According to HSE06@PBE, ordered Na0.5Li0.5NbO3 (R3) has a theoretical VBM–CBM gap of 5.1 eV.

At the GGA-PBE level, AlScGaInO6 (Cm) shows a volume per atom of 12 Å³/atom.

According to GGA-PBE, FeIrMn6N2 (Fm-3m) has a volume per atom of 10 Å³/atom.

According to PW91, CuLi2As (Fm-3m) has a density of states within about 0.2 eV of the Fermi energy of 0.308 states/eV per atom and an average band velocity magnitude at EF of 5.523 10⁵ m/s.

At the GGA-PBEsol level, Al2GaP2Sb (Imm2) (at the lattice parameters of GaAl2P2As) shows an average distance from each atom to its closest neighbor of 2.364 Å and an average of the 4 shortest interatomic distances from the Sb site of 2.531 Å.

At the TPSS level, TaBiPb2O6 (Pmm2) shows a directionally averaged hole effective mass (harmonic mean) of 1.383 m0.

According to r²SCAN, Ni3PtCo3W (P-4m2) (ε_[110] = -2%, uniaxial) has a unit-cell parameter a of 3.610 Å, a c lattice constant of 7.211 Å, a mass per unit volume of 12.93 g/cm3, an average distance from each atom to its closest neighbor of 2.525 Å, a smallest first-neighbour distance of tungsten of 2.523 Å and a longest center-to-vertex distance in the W coordination polyhedron of 2.575 Å.

At the r²SCAN level, Ti2CN (Pmm2) (ε_[010] = +1.6%, uniaxial) shows a longest center-to-vertex distance in the C coordination polyhedron of 2.195 Å and a mean lateral strain ε_lat of -0.293 %.

According to PET-OMat-S (machine-learned potential), Al9Pt2 (P21/c) (+2.25% (001) biaxial strain) has a volume per atom of 17 Å³/atom.

According to r2SCAN+rVV10, Cu2Mg (I4/mmm) (ε_[100] = -1.5%, uniaxial) has a density of states within about 0.2 eV of the Fermi energy of 0.302 states/eV per atom and an average band velocity magnitude at EF of 10.97 10⁵ m/s.

According to r²SCAN, V2Na2K2O7 (P63/mmc) has a net magnetic moment μ of 0.0 μ_B/atom.

At the PET-MAD-S 1.6 (machine-learned potential) level, YHf2Zr (Pmm2) (+3.6% uniaxial strain along [001], other dimensions held) (remark: without LO-TO splitting) shows a highest Γ-point phonon frequency of 165 cm^-1.